Calculated properties

rev-vdW-DF2 predicts that trigonal Mo$_{3}$S$_{4}$Se$_{2}$ (P3m1) has a formation energy of -0.90 eV per atom. PBEsol predicts that tetragonal MnNi$_{2}$Mg$_{3}$ intermetallic (P4/mmm) (remark: not the ground state) has a formation energy of 0.09 eV per atom.